Computed values

r²SCAN run on BaPt2Al5 (space group Immm) finished: calculated Eg (with SOC) = 0.00 eV
HSE run on tetragonal LaPd2PtP (space group P4/nmm, tetragonal) finished: calculated Eg (with SOC) = 0.00 eV
r²SCAN run on BaRhSn (space group P21/c) finished: calculated Eg (with SOC) = 0.00 eV
r²SCAN run on monoclinic Pa3Be2Si4 (space group C2/m, monoclinic) finished: calculated Eg (with SOC) = 0.00 eV